Q: What does r2SCAN+rVV10 give for the (101) surface of PaCo (Cmcm) (no spin)?
A: The surface energy σ is 1.69 J/m^2.